First-principles data

HfTiV2N4 [P2/m] by MACE-MPA-0 (machine-learned potential) (remark: without LO-TO splitting) => ω_max(Γ) 572 1/cm